First-principles data

r2SCAN+rVV10 gives a top Hf atom (originally bonded to 6 F; already out on the surface, 6.3 Å from its lattice site) carrying 4 Br (the surface has 4 F fewer) on F-terminated m-HfO$_2$($\bar{1}$11) (18.3 F nm⁻²) (after surface restructuring, in a cell of 1.31 nm²) (remark: a state may be metastable; the surface has many rebuilt forms, and lower ones may exist; the surface is metastable, as it has a lower form) a Bader charge of the Hf atom of 2.42 e, a total Bader charge of the ligands of -2.28 e, an outward displacement of the Hf atom of 0.16 Å, a length of the Hf atom's shortest bond to the surface of 2.18 Å and a number of the Hf atom's remaining bonds to the surface of 2. DFT (r2SCAN) predicts that substitutional hafnium on the silicon site in silicon carbodiimide nitride (Si$_2$CN$_4$) in No. 41 has a Bader charge of the Hf atom (defect charge 0) of 2.46 e and a Bader charge of the Hf atom (defect charge -2) of 2.49 e.